Relaxed structures from a DFT study of interstitial O near the interface of amorphous SiO2 on monolayer MoS2

They can include metastable forms and reference structures, such as a clean host or a free molecule. Learned potentials proposed many of the starting structures, and made any amorphous part.

A periodic cell (H8Mo16O87S32Si41), relaxed in r2SCAN+rVV10:
184
Lattice="12.6898 0 0 0 10.9897 0 0 0 22.2049" pbc="T T T"
S 10.182 0.112 1.543
S 11.776 2.842 1.533
S 2.261 2.855 1.549
S 8.598 2.857 1.549
S 7.009 5.599 1.549
S 10.175 5.614 1.549
S 8.599 8.362 1.544
S 11.755 8.37 1.54
S 0.673 0.113 1.557
S 3.844 0.12 1.559
S 7.007 0.117 1.551
S 5.429 2.864 1.559
S 0.679 5.618 1.564
S 3.857 5.612 1.553
S 2.288 8.373 1.579
S 5.432 8.358 1.554
Mo 0.673 1.948 3.106
Mo 3.842 1.949 3.114
Mo 7.017 1.945 3.111
Mo 10.19 1.942 3.102
Mo 2.281 4.683 3.11
Mo 5.433 4.695 3.118
Mo 8.596 4.69 3.104
Mo 11.752 4.681 3.083
Mo 3.853 7.436 3.117
Mo 7.023 7.433 3.097
Mo 10.184 7.447 3.104
Mo 0.665 7.48 3.095
Mo 2.264 10.201 3.123
Mo 5.429 10.193 3.115
Mo 8.593 10.186 3.101
Mo 11.767 10.189 3.107
S 10.17 0.106 4.648
S 11.776 2.871 4.643
S 0.652 5.627 4.567
S 0.664 0.122 4.671
S 3.847 0.126 4.676
S 7.015 0.115 4.67
S 2.254 2.862 4.675
S 5.433 2.86 4.674
S 8.607 2.858 4.667
S 3.847 5.607 4.679
S 7.022 5.609 4.669
S 10.184 5.606 4.654
S 5.448 8.347 4.652
S 2.258 8.362 4.674
S 8.597 8.354 4.66
S 11.767 8.363 4.668
O 0.615 5.672 6.051
O 11.225 1.303 7.119
H 11.914 6.503 7.147
H 4.677 8.651 7.074
O 4.614 9.557 7.386
H 10.886 0.486 7.502
O 11.015 3.894 7.673
O 11.148 6.569 7.745
H 10.306 8.278 7.682
O 9.75 9.078 7.706
O 0.7 2.681 7.917
Si 11.759 2.513 8.048
O 7.239 9.795 7.97
Si 5.713 10.057 8.464
Si 10.907 5.214 8.62
O 5.383 0.628 8.706
Si 8.476 9.032 8.703
O 3.17 2.086 8.852
O 8.074 7.519 9.1
Si 1.617 2.283 9.207
O 9.41 5.279 9.224
O 5.571 3.103 9.43
Si 4.633 1.801 9.508
O 6.689 5.37 9.478
O 11.455 2.185 9.624
O 0.991 0.864 9.767
O 12.053 5.062 9.752
Si 8.11 6.073 9.787
O 5.602 9.247 9.856
O 8.794 9.798 10.087
O 4.123 5.105 10.242
Si 5.604 4.476 10.275
O 1.387 3.415 10.363
O 1.707 6.014 10.426
O 11.256 10.693 10.409
Si 12.207 1.012 10.457
Si 0.645 4.822 10.695
O 3.738 7.617 10.687
Si 3.194 6.156 11.03
Si 9.75 10.655 11.029
O 9.175 1.191 11.115
O 4.475 1.524 11.096
Si 4.588 8.909 11.054
O 3.535 10.117 11.273
O 8.188 6.035 11.405
O 5.932 4.326 11.863
O 12.491 1.422 11.999
O 10.634 5.937 11.986
Si 3.809 0.478 12.128
O 9.212 3.62 12.169
O 0.252 4.942 12.282
O 7.043 2.097 12.391
Si 8.667 2.103 12.357
Si 9.22 5.243 12.357
O 5.498 8.705 12.384
O 0.815 10.034 12.503
O 9.767 10.039 12.534
O 3.184 5.917 12.643
O 2.424 1.113 12.655
O 12.609 7.564 12.734
Si 0.901 0.627 12.882
Si 11.96 6.091 12.896
Si 6.127 3.257 13.054
O 4.825 0.055 13.321
Si 0.765 8.729 13.453
O 7.351 10.292 13.527
Si 5.827 9.786 13.555
O 9.125 1.293 13.706
O 4.724 2.747 13.697
O 2.286 8.185 13.686
Si 8.905 10.662 13.775
O 8.947 5.548 13.91
Si 2.842 6.694 14.022
O 6.956 3.855 14.322
O 0.509 0.835 14.426
O 11.483 5.967 14.443
O 1.661 5.971 14.894
O 4.205 6.785 14.906
O 0.123 9.233 14.87
O 5.57 9.076 14.971
Si 9.977 6.007 15.064
Si 4.133 2.816 15.214
O 2.878 3.801 15.217
O 9.418 10.052 15.163
O 9.387 7.439 15.524
Si 0.349 10.686 15.567
O 3.65 1.365 15.73
Si 4.869 7.916 15.85
Si 6.838 3.64 15.927
Si 1.867 4.784 15.986
O 5.263 3.407 16.22
O 10.007 4.966 16.298
Si 9.292 8.873 16.256
O 7.655 2.31 16.403
O 1.72 10.655 16.416
O 11.842 0.174 16.497
O 0.573 3.909 16.467
O 3.706 8.618 16.734
O 7.453 4.88 16.779
Si 2.746 0.796 16.944
O 5.989 7.351 16.893
O 7.899 9.108 17.075
O 10.56 8.902 17.237
O 2.507 5.416 17.343
Si 8.925 4.872 17.502
O 9.679 1.079 17.565
O 1.935 1.99 17.663
Si 11.231 0.796 17.848
Si 8.431 2.058 17.817
Si 0.677 3.005 17.839
Si 6.728 8.369 17.944
O 3.701 0.031 17.996
Si 3.904 9.418 18.133
O 12.035 2.166 18.195
O 9.038 3.486 18.323
O 9.243 6.114 18.46
O 5.491 9.272 18.538
H 6.7 0.921 18.711
O 0.033 8.47 18.662
Si 11.207 9.056 18.704
Si 2.171 5.218 18.927
O 7.441 1.481 18.954
O 1.042 4.036 19.038
O 11.324 10.656 19.022
O 2.768 8.843 19.133
O 7.479 7.79 19.25
O 3.56 4.808 19.643
O 1.562 6.559 19.579
Si 8.941 7.191 19.63
Si 1.348 8.161 19.571
O 10.18 8.263 19.695
H 3.631 4.864 20.598
O 0.926 8.725 21.024
O 8.747 6.501 21.072
H 9.523 6.2 21.557
H 1.591 8.726 21.723

A periodic cell (H8Mo16O87S32Si41, charge +1, net moment 1 μB), relaxed in r2SCAN+rVV10:
184
Lattice="12.6898 0 0 0 10.9897 0 0 0 22.2049" pbc="T T T"
S 0.768 0.109 1.607
S 3.932 0.116 1.616
S 7.091 0.111 1.605
S 10.274 0.107 1.587
S 11.869 2.837 1.578
S 2.354 2.851 1.599
S 5.514 2.859 1.615
S 8.685 2.85 1.599
S 0.773 5.613 1.614
S 3.948 5.612 1.607
S 7.093 5.591 1.6
S 10.261 5.607 1.586
S 2.382 8.369 1.626
S 5.516 8.353 1.608
S 8.685 8.353 1.589
S 11.849 8.366 1.582
Mo 10.28 1.936 3.145
Mo 8.685 4.684 3.148
Mo 11.838 4.676 3.121
Mo 7.11 7.427 3.143
Mo 10.274 7.439 3.14
Mo 0.755 7.479 3.134
Mo 8.684 10.179 3.143
Mo 11.858 10.185 3.148
Mo 0.763 1.947 3.152
Mo 3.929 1.945 3.167
Mo 7.105 1.939 3.161
Mo 2.374 4.678 3.156
Mo 5.518 4.69 3.169
Mo 3.942 7.434 3.172
Mo 2.352 10.195 3.175
Mo 5.514 10.186 3.168
S 0.743 5.624 4.609
S 0.749 0.121 4.713
S 3.935 0.121 4.726
S 7.109 0.107 4.711
S 10.263 0.1 4.681
S 2.341 2.862 4.723
S 5.522 2.855 4.721
S 8.7 2.853 4.706
S 11.864 2.87 4.68
S 3.933 5.601 4.73
S 7.113 5.603 4.712
S 10.276 5.6 4.689
S 5.539 8.344 4.703
S 8.69 8.344 4.692
S 2.341 8.355 4.72
S 11.857 8.355 4.703
O 0.705 5.671 6.088
O 11.177 1.336 7.12
H 11.946 6.579 7.24
O 4.565 9.459 7.411
H 10.841 0.533 7.534
H 4.403 8.513 7.465
O 10.988 3.928 7.659
O 11.12 6.601 7.749
H 10.258 8.278 7.69
O 9.681 9.064 7.666
O 0.664 2.703 7.901
O 7.186 9.797 7.946
Si 11.726 2.546 8.052
Si 5.663 10.051 8.458
O 5.319 0.63 8.611
Si 10.875 5.24 8.624
Si 8.422 9.036 8.69
O 3.131 2.101 8.822
O 8.013 7.527 9.095
Si 1.582 2.301 9.196
O 9.372 5.303 9.202
O 5.543 3.087 9.404
Si 4.596 1.791 9.467
O 6.653 5.361 9.46
O 11.421 2.214 9.621
O 0.95 0.884 9.746
O 12.03 5.086 9.741
Si 8.065 6.078 9.782
O 5.581 9.296 9.877
O 8.764 9.81 10.058
O 4.083 5.076 10.22
O 1.354 3.433 10.349
Si 5.57 4.459 10.255
Si 12.17 1.03 10.45
O 1.686 6.03 10.415
O 11.218 10.714 10.383
O 3.76 7.595 10.624
Si 0.62 4.842 10.691
O 4.449 1.47 11.044
Si 3.18 6.153 11.008
Si 9.715 10.664 11.013
O 9.135 1.196 11.102
Si 4.562 8.899 11.057
O 3.478 10.078 11.281
O 8.151 6.032 11.397
O 5.897 4.315 11.841
O 12.459 1.435 11.99
O 10.598 5.933 11.981
Si 3.771 0.457 12.104
O 9.174 3.62 12.162
O 0.224 4.958 12.274
O 7.008 2.094 12.392
Si 8.632 2.102 12.352
Si 9.183 5.242 12.354
O 5.461 8.687 12.39
O 0.768 10.044 12.488
O 9.734 10.039 12.513
O 2.394 1.115 12.619
O 3.179 5.943 12.623
O 12.561 7.573 12.733
Si 0.871 0.634 12.868
Si 11.921 6.097 12.895
Si 6.09 3.256 13.042
O 4.794 0.05 13.297
Si 0.725 8.739 13.441
Si 5.796 9.784 13.547
O 7.32 10.285 13.507
O 9.096 1.287 13.695
O 4.686 2.741 13.678
O 2.249 8.198 13.661
Si 8.874 10.655 13.76
O 8.907 5.548 13.905
Si 2.813 6.712 14.002
O 6.904 3.872 14.311
O 0.499 0.846 14.416
O 11.443 5.961 14.442
O 1.624 5.977 14.854
O 4.163 6.806 14.906
O 0.094 9.245 14.862
O 5.541 9.091 14.973
Si 9.937 6.002 15.061
O 9.383 10.043 15.149
Si 4.087 2.813 15.19
O 2.838 3.804 15.186
O 9.348 7.434 15.525
Si 0.309 10.7 15.556
O 3.595 1.364 15.706
Si 4.831 7.935 15.849
Si 6.79 3.647 15.913
Si 1.823 4.79 15.946
O 5.213 3.4 16.21
Si 9.268 8.87 16.249
O 9.953 4.965 16.301
O 7.621 2.324 16.383
O 0.528 3.918 16.43
O 1.657 10.673 16.441
O 11.781 0.192 16.46
O 3.672 8.644 16.735
O 7.392 4.887 16.779
Si 2.7 0.814 16.934
O 5.947 7.369 16.9
O 7.885 9.108 17.089
O 10.548 8.897 17.221
O 2.464 5.421 17.305
Si 8.867 4.88 17.499
O 9.629 1.088 17.56
O 1.913 2.028 17.651
Si 11.187 0.81 17.819
Si 8.382 2.068 17.803
Si 0.634 3.024 17.807
Si 6.694 8.387 17.944
O 3.665 0.063 17.99
Si 3.876 9.451 18.127
O 11.998 2.176 18.166
O 8.971 3.496 18.329
O 9.185 6.119 18.467
O 5.467 9.312 18.529
H 6.758 0.796 18.703
O 12.688 8.482 18.712
Si 11.174 9.07 18.695
O 7.367 1.504 18.93
Si 2.133 5.229 18.895
O 0.993 4.059 19.005
O 11.289 10.672 18.997
O 2.746 8.88 19.14
H 4.087 4.232 19.323
O 7.428 7.806 19.266
O 1.557 6.574 19.555
Si 8.896 7.21 19.623
Si 1.34 8.172 19.576
O 3.479 4.862 19.718
O 10.131 8.286 19.681
O 8.738 6.533 21.086
O 0.974 8.702 21.067
H 9.533 6.153 21.471
H 1.724 8.838 21.654

A periodic cell (H8Mo16O87S32Si41, charge -2), relaxed in r2SCAN+rVV10:
184
Lattice="12.6898 0 0 0 10.9897 0 0 0 22.2049" pbc="T T T"
S 2.171 2.675 1.701
S 5.339 2.668 1.701
S 8.51 2.66 1.685
S 11.689 2.667 1.683
S 0.588 5.428 1.696
S 3.753 5.418 1.705
S 6.92 5.413 1.687
S 10.098 5.425 1.686
S 2.175 8.168 1.741
S 5.337 8.167 1.702
S 8.513 8.17 1.693
S 11.684 8.164 1.701
S 0.586 10.91 1.706
S 3.75 10.912 1.712
S 6.92 10.907 1.702
S 10.096 10.902 1.692
Mo 10.1 1.749 3.241
Mo 0.584 1.757 3.25
Mo 8.512 4.495 3.234
Mo 11.687 4.507 3.235
Mo 6.934 7.245 3.241
Mo 3.755 1.757 3.26
Mo 6.929 1.753 3.252
Mo 2.164 4.504 3.261
Mo 5.342 4.499 3.255
Mo 0.572 7.248 3.267
Mo 3.763 7.244 3.268
Mo 10.095 7.253 3.256
Mo 2.167 10.006 3.276
Mo 5.339 9.997 3.266
Mo 8.51 9.99 3.255
Mo 11.682 9.995 3.254
S 2.164 2.672 4.817
S 5.346 2.67 4.816
S 8.522 2.669 4.805
S 11.685 2.683 4.777
S 0.567 5.412 4.82
S 3.756 5.41 4.821
S 6.937 5.414 4.804
S 10.091 5.41 4.791
S 2.166 8.163 4.828
S 5.359 8.155 4.809
S 8.508 8.158 4.817
S 11.673 8.17 4.821
S 0.569 10.923 4.823
S 3.756 10.923 4.827
S 6.929 10.916 4.816
S 10.09 10.907 4.803
O 10.782 1.44 7.293
O 10.913 6.649 7.449
H 10.422 7.558 7.539
H 10.777 0.531 7.616
H 4.66 8.361 7.616
O 9.693 8.864 7.582
O 4.59 9.319 7.631
O 10.936 4.017 7.662
O 0.513 2.546 7.803
O 7.214 9.866 7.944
H 1.021 6.083 7.983
Si 11.585 2.612 8.088
O 1.223 5.239 8.396
O 5.25 0.669 8.469
Si 10.753 5.435 8.482
Si 5.723 10.107 8.5
Si 8.504 9.035 8.582
O 3.07 2.159 8.685
Si 1.523 2.43 9.094
O 9.229 5.37 9.1
O 7.856 7.636 9.165
Si 4.515 1.815 9.338
O 5.475 3.109 9.345
O 6.542 5.423 9.419
O 11.419 2.37 9.702
O 11.813 5.46 9.691
Si 7.965 6.146 9.733
O 0.982 1.034 9.821
O 5.717 9.597 10.037
O 8.878 9.856 9.952
Si 0.72 5.187 10.063
O 1.312 3.615 10.167
Si 5.485 4.484 10.191
O 3.984 5.06 10.216
O 11.285 10.853 10.431
Si 12.203 1.2 10.502
O 1.763 6.463 10.455
O 4.148 7.561 10.641
O 4.378 1.423 10.908
Si 9.748 10.724 10.942
Si 3.239 6.268 10.991
O 9.127 1.246 11.053
Si 4.734 8.953 11.124
O 8.061 6.029 11.361
O 3.511 9.991 11.402
O 5.859 4.315 11.771
O 0.286 5.165 11.865
O 10.532 6.094 11.881
Si 3.791 0.46 12.055
O 12.491 1.558 12.061
O 9.205 3.689 12.123
Si 8.681 2.171 12.299
Si 9.182 5.325 12.274
O 7.054 2.142 12.388
O 5.612 8.77 12.484
O 0.782 10.138 12.492
O 9.708 10.095 12.455
O 2.454 1.145 12.639
O 3.268 6.016 12.614
Si 11.982 6.147 12.608
O 12.488 7.709 12.666
Si 0.914 0.722 12.873
Si 6.125 3.315 12.99
O 4.886 0.175 13.232
Si 0.707 8.798 13.388
O 9.185 1.373 13.648
O 2.219 8.229 13.637
Si 5.856 9.918 13.6
O 4.751 2.801 13.689
O 7.382 10.401 13.686
Si 8.962 10.745 13.742
O 8.965 5.618 13.854
Si 2.842 6.769 13.965
O 6.955 3.986 14.228
O 11.573 5.891 14.205
O 0.581 0.92 14.44
O 0.134 9.309 14.85
O 1.717 6.001 14.873
Si 10.12 6.045 14.896
O 4.202 6.915 14.864
O 5.467 9.282 15.033
O 9.567 10.138 15.107
Si 4.21 2.868 15.213
O 2.935 3.82 15.255
O 9.626 7.515 15.399
Si 0.427 10.742 15.544
O 3.768 1.415 15.768
Si 6.917 3.756 15.826
Si 4.856 8.017 15.83
Si 1.924 4.836 15.969
O 5.359 3.484 16.19
O 10.131 5.049 16.184
Si 9.444 8.919 16.158
O 7.767 2.428 16.273
O 1.819 10.683 16.368
O 11.967 0.24 16.531
O 0.633 3.966 16.48
O 7.559 4.987 16.675
O 6.036 7.428 16.8
O 3.706 8.609 16.811
Si 2.819 0.826 16.933
O 8.015 9.104 16.952
O 10.661 8.97 17.212
O 2.567 5.478 17.328
Si 9.045 4.97 17.373
O 9.757 1.165 17.497
O 1.98 2.007 17.651
Si 8.518 2.168 17.695
Si 11.298 0.874 17.838
Si 0.75 3.053 17.837
Si 6.821 8.421 17.837
O 3.751 0.064 18.013
O 12.095 2.241 18.218
O 9.139 3.585 18.207
Si 3.978 9.454 18.163
O 9.362 6.196 18.359
H 6.723 1.1 18.54
O 5.594 9.33 18.471
O 0.131 8.607 18.697
Si 11.282 9.138 18.687
O 7.494 1.603 18.812
Si 2.238 5.286 18.908
O 1.143 4.076 19.038
O 11.339 10.739 19.021
O 7.568 7.833 19.147
O 2.873 8.903 19.221
O 1.603 6.622 19.549
Si 9.028 7.239 19.549
O 3.636 4.915 19.636
Si 1.429 8.229 19.61
O 10.259 8.318 19.661
H 3.682 4.936 20.594
O 8.815 6.524 20.977
O 0.998 8.729 21.082
H 9.566 6.33 21.545
H 1.591 8.591 21.832

A periodic cell (H8Mo16O87S32Si41), relaxed in r2SCAN+rVV10:
184
Lattice="12.6898 0 0 0 10.9897 0 0 0 22.2049" pbc="T T T"
S 6.945 0.05 1.52
S 10.121 0.043 1.518
S 0.602 0.051 1.526
S 3.771 0.052 1.52
S 2.187 2.808 1.523
S 5.366 2.803 1.519
S 8.54 2.796 1.52
S 11.71 2.8 1.522
S 0.607 5.55 1.536
S 3.776 5.545 1.533
S 6.955 5.543 1.528
S 10.133 5.54 1.536
S 5.364 8.289 1.533
S 8.54 8.296 1.531
S 11.706 8.284 1.533
S 2.202 8.286 1.57
Mo 0.607 1.883 3.08
Mo 3.777 1.889 3.071
Mo 6.951 1.883 3.076
Mo 10.123 1.877 3.076
Mo 2.193 4.631 3.093
Mo 5.364 4.628 3.083
Mo 8.543 4.623 3.083
Mo 11.711 4.629 3.088
Mo 0.601 7.374 3.099
Mo 3.786 7.368 3.098
Mo 6.959 7.376 3.084
Mo 10.12 7.373 3.089
Mo 2.19 10.136 3.09
Mo 5.359 10.131 3.08
Mo 8.53 10.121 3.078
Mo 11.707 10.121 3.081
S 10.111 0.041 4.62
S 0.598 0.057 4.645
S 3.772 0.072 4.627
S 6.945 0.056 4.636
S 2.194 2.794 4.64
S 5.365 2.795 4.636
S 8.54 2.789 4.639
S 11.709 2.795 4.624
S 6.955 5.54 4.638
S 10.119 5.539 4.643
S 5.373 8.293 4.634
S 8.535 8.293 4.645
S 11.702 8.295 4.649
S 0.602 5.541 4.656
S 3.784 5.536 4.651
S 2.195 8.299 4.651
H 4.65 9.149 6.77
O 10.737 1.362 7.185
H 11.815 6.655 7.163
O 4.617 9.944 7.312
H 10.656 0.441 7.464
O 10.886 3.943 7.656
H 10.379 8.508 7.692
O 0.431 2.558 7.801
O 11.063 6.628 7.764
O 9.835 9.31 7.759
O 7.24 9.757 7.833
Si 11.494 2.498 8.034
Si 5.771 10.128 8.419
O 2.858 1.579 8.567
O 3.877 2.636 8.578
Si 10.879 5.247 8.622
Si 8.49 9.126 8.646
O 5.72 0.674 8.921
Si 1.388 2.14 9.05
O 8.25 7.582 9.024
O 9.425 5.301 9.313
Si 5.016 1.949 9.58
O 11.309 2.23 9.647
O 6.706 5.594 9.598
O 0.751 0.766 9.67
O 12.112 5.085 9.66
O 5.559 9.129 9.674
O 6.049 3.164 9.765
Si 8.18 6.205 9.825
O 8.582 9.915 10.054
O 1.368 3.329 10.166
Si 12.026 1.001 10.435
O 4.239 5.04 10.361
O 1.808 5.911 10.354
O 11.063 10.701 10.394
Si 5.781 4.597 10.466
Si 0.697 4.759 10.591
O 3.771 7.587 10.773
O 4.412 1.647 11.044
Si 4.626 8.92 10.963
Si 9.565 10.711 11.02
O 9.047 1.261 11.126
Si 3.247 6.104 11.055
O 3.592 10.158 11.125
O 8.281 6.222 11.443
Si 3.774 0.52 12.003
O 12.405 1.377 11.964
O 10.707 5.897 11.961
O 6.078 4.551 12.073
O 9.165 3.693 12.158
O 0.309 4.87 12.187
O 5.594 8.848 12.271
Si 8.624 2.182 12.387
Si 9.254 5.313 12.355
O 2.358 1.105 12.501
O 7.005 2.202 12.501
O 0.795 9.99 12.456
O 9.595 10.068 12.508
O 3.137 5.871 12.663
O 12.68 7.492 12.737
Si 0.859 0.593 12.802
Si 12.038 6.011 12.862
O 4.751 0.126 13.242
Si 6.18 3.4 13.205
Si 0.786 8.704 13.438
Si 5.779 9.885 13.511
O 9.138 1.359 13.712
O 2.315 8.188 13.686
O 7.277 10.447 13.653
O 4.759 2.897 13.797
Si 8.858 10.735 13.802
O 8.992 5.606 13.91
Si 2.836 6.683 14.026
O 0.522 0.819 14.357
O 11.548 5.868 14.41
O 7.03 3.907 14.495
O 0.143 9.233 14.849
O 1.653 5.984 14.916
O 4.212 6.759 14.887
O 5.457 9.11 14.88
Si 10.054 6.007 15.054
O 9.457 10.088 15.139
Si 4.177 2.886 15.313
O 2.916 3.855 15.347
O 9.537 7.468 15.514
Si 0.387 10.697 15.526
O 3.717 1.407 15.763
Si 4.86 7.927 15.794
Si 6.883 3.662 16.088
Si 1.865 4.839 16.051
Si 9.364 8.902 16.231
O 10.035 4.972 16.294
O 1.775 10.674 16.346
O 5.298 3.444 16.358
O 11.912 0.211 16.486
O 7.688 2.32 16.543
O 0.592 3.932 16.524
O 3.714 8.587 16.727
O 6.033 7.372 16.784
Si 2.788 0.793 16.936
O 7.506 4.888 16.955
O 7.945 9.108 17.017
O 10.605 8.966 17.242
O 2.466 5.516 17.4
O 9.741 1.055 17.596
Si 9.032 4.88 17.561
O 1.977 1.98 17.674
Si 11.306 0.796 17.857
Si 8.538 2.07 17.913
Si 0.729 3.007 17.877
Si 6.769 8.355 17.867
O 3.72 0 17.988
Si 3.933 9.387 18.121
O 12.085 2.172 18.225
O 9.19 3.49 18.37
O 9.395 6.109 18.516
O 5.533 9.241 18.491
O 0.074 8.437 18.653
Si 11.267 9.068 18.709
H 7.009 0.801 18.974
Si 2.193 5.252 18.995
O 11.432 10.662 19.029
O 7.587 1.554 19.115
O 1.125 4.015 19.084
O 2.811 8.807 19.13
O 7.529 7.739 19.153
H 4.1 4.179 19.473
Si 9.004 7.219 19.626
Si 1.379 8.166 19.598
O 1.584 6.564 19.689
O 10.207 8.316 19.695
O 3.574 4.925 19.77
O 0.94 8.819 21.004
O 8.881 6.608 21.11
H 8.063 6.174 21.368
H 1.547 8.753 21.753

A periodic cell (H8Mo16O87S32Si41), relaxed in r2SCAN+rVV10:
184
Lattice="12.6898 0 0 0 10.9897 0 0 0 22.2049" pbc="T T T"
S 0.644 0.047 1.522
S 3.813 0.048 1.516
S 6.987 0.046 1.516
S 10.163 0.039 1.514
S 2.229 2.804 1.519
S 5.408 2.798 1.515
S 8.581 2.792 1.516
S 11.752 2.796 1.518
S 0.648 5.545 1.531
S 3.817 5.541 1.53
S 6.995 5.539 1.526
S 10.174 5.536 1.531
S 5.406 8.286 1.529
S 8.581 8.292 1.528
S 11.747 8.279 1.53
S 2.244 8.282 1.565
Mo 0.648 1.879 3.076
Mo 3.819 1.885 3.067
Mo 6.993 1.878 3.072
Mo 10.164 1.873 3.072
Mo 2.234 4.627 3.089
Mo 5.406 4.623 3.08
Mo 8.584 4.619 3.079
Mo 11.752 4.624 3.084
Mo 0.642 7.37 3.095
Mo 3.828 7.364 3.094
Mo 7 7.372 3.08
Mo 10.162 7.369 3.085
Mo 2.232 10.132 3.086
Mo 5.401 10.127 3.077
Mo 8.572 10.117 3.075
Mo 11.749 10.117 3.077
S 10.154 0.036 4.615
S 0.64 0.052 4.641
S 3.814 0.069 4.623
S 6.987 0.052 4.632
S 2.236 2.79 4.636
S 5.406 2.79 4.632
S 8.582 2.785 4.635
S 11.751 2.791 4.621
S 3.825 5.532 4.647
S 6.997 5.536 4.635
S 10.16 5.535 4.638
S 2.237 8.295 4.647
S 5.415 8.29 4.631
S 8.576 8.289 4.641
S 11.744 8.29 4.645
S 0.643 5.537 4.652
H 4.641 9.128 6.778
O 10.717 1.37 7.186
H 11.801 6.663 7.168
O 4.603 9.926 7.317
H 10.641 0.447 7.461
O 10.874 3.948 7.657
H 10.365 8.508 7.696
O 0.416 2.559 7.801
O 11.048 6.633 7.769
O 9.823 9.311 7.764
O 7.228 9.758 7.836
Si 11.479 2.502 8.035
Si 5.758 10.126 8.421
O 2.843 1.581 8.566
O 3.861 2.639 8.579
Si 10.866 5.251 8.624
Si 8.477 9.127 8.65
O 5.701 0.674 8.912
Si 1.373 2.142 9.05
O 8.236 7.583 9.025
O 9.412 5.302 9.315
Si 5 1.949 9.578
O 11.295 2.233 9.648
O 6.692 5.593 9.598
O 0.737 0.768 9.671
O 12.099 5.088 9.661
O 5.552 9.135 9.684
O 6.034 3.162 9.764
Si 8.166 6.205 9.826
O 8.57 9.913 10.058
O 1.354 3.331 10.167
Si 12.012 1.004 10.436
O 4.225 5.039 10.362
O 1.795 5.913 10.356
O 11.05 10.703 10.396
Si 5.768 4.596 10.466
Si 0.683 4.761 10.592
O 3.762 7.586 10.768
O 4.398 1.643 11.041
Si 4.614 8.919 10.968
Si 9.553 10.711 11.024
O 9.034 1.261 11.128
Si 3.236 6.104 11.056
O 3.577 10.155 11.13
O 8.267 6.222 11.444
Si 3.761 0.519 12.003
O 12.391 1.381 11.965
O 10.692 5.897 11.963
O 6.064 4.55 12.072
O 9.15 3.693 12.161
O 0.296 4.872 12.188
O 5.576 8.844 12.278
Si 8.61 2.182 12.39
Si 9.239 5.313 12.356
O 2.345 1.105 12.503
O 6.991 2.201 12.502
O 0.779 9.992 12.457
O 9.585 10.069 12.512
O 3.126 5.875 12.664
O 12.665 7.494 12.738
Si 0.846 0.595 12.803
Si 12.023 6.013 12.863
O 4.738 0.127 13.243
Si 6.166 3.4 13.205
Si 0.771 8.707 13.439
Si 5.765 9.886 13.514
O 9.123 1.36 13.715
O 2.3 8.19 13.686
O 7.264 10.446 13.652
O 4.744 2.897 13.796
Si 8.845 10.736 13.805
O 8.978 5.608 13.911
Si 2.823 6.686 14.026
O 0.509 0.821 14.358
O 11.534 5.869 14.411
O 7.015 3.907 14.495
O 0.129 9.235 14.85
O 1.64 5.986 14.916
O 4.198 6.763 14.889
O 5.444 9.115 14.886
Si 10.04 6.008 15.055
O 9.442 10.089 15.143
Si 4.161 2.887 15.312
O 2.9 3.855 15.343
O 9.523 7.469 15.515
Si 0.372 10.699 15.527
O 3.702 1.408 15.763
Si 4.846 7.93 15.798
Si 1.851 4.84 16.049
Si 6.866 3.664 16.088
Si 9.351 8.902 16.235
O 10.019 4.972 16.295
O 1.76 10.676 16.348
O 5.281 3.447 16.357
O 11.897 0.212 16.486
O 7.67 2.322 16.545
O 0.577 3.934 16.523
O 3.7 8.589 16.731
O 6.018 7.374 16.789
Si 2.773 0.796 16.937
O 7.49 4.891 16.954
O 7.933 9.107 17.023
O 10.594 8.965 17.244
O 2.454 5.515 17.399
O 9.725 1.059 17.595
Si 9.016 4.882 17.561
O 1.962 1.983 17.674
Si 11.29 0.799 17.857
Si 8.521 2.072 17.915
Si 0.714 3.009 17.876
Si 6.755 8.357 17.872
O 3.706 0.004 17.989
Si 3.919 9.391 18.124
O 12.07 2.175 18.224
O 9.172 3.493 18.372
O 9.378 6.114 18.513
O 5.52 9.245 18.494
O 0.06 8.442 18.663
Si 11.252 9.071 18.713
H 6.991 0.804 18.973
Si 2.179 5.252 18.993
O 11.414 10.666 19.03
O 7.572 1.554 19.116
O 1.109 4.017 19.083
O 2.798 8.812 19.134
O 7.512 7.741 19.16
H 4.083 4.175 19.475
Si 8.989 7.22 19.628
Si 1.368 8.168 19.603
O 1.573 6.566 19.686
O 10.191 8.319 19.697
O 3.56 4.923 19.77
O 0.935 8.814 21.014
O 8.873 6.603 21.11
H 8.056 6.167 21.371
H 1.55 8.752 21.755
